Calculated properties

the gas-phase conversion of Mo(NH₂)₃Cl to Mo(NH₂)₄ via protonolysis by NH₃ with release of HCl was studied in collision-limit rate theory on CCSD(T)//ωB97X-D3(BJ) (remark: the same calculation in ωB97M-V missed its lab check on rates; no saddle was found, and the real rate may be far lower; needs a change of spin, so may be far slower), where its decadic logarithm of an upper limit on the high-pressure rate constant k_∞ (cm³ molecule⁻¹ s⁻¹) on the singlet potential energy surface at 100 °C equals -22.7, its decadic logarithm of an upper limit on the high-pressure rate constant k_∞ (cm³ molecule⁻¹ s⁻¹) on the singlet potential energy surface at 200 °C equals -20.2, its decadic logarithm of an upper limit on the high-pressure rate constant k_∞ (cm³ molecule⁻¹ s⁻¹) on the singlet potential energy surface at 300 °C equals -18.6 and its decadic logarithm of an upper limit on the high-pressure rate constant k_∞ (cm³ molecule⁻¹ s⁻¹) on the singlet potential energy surface at 400 °C equals -17.4.

the Si impurity in a Σ13 [001](510) symmetric tilt boundary of BCC W (segregant areal density 1.3 nm^-2) was studied in DFT (PBEsol) (remark: the same calculation in r2SCAN missed its lab check), where its segregation energy at the most stable site, relative to the most stable site in bulk W (negative = bound) equals -1.79 eV.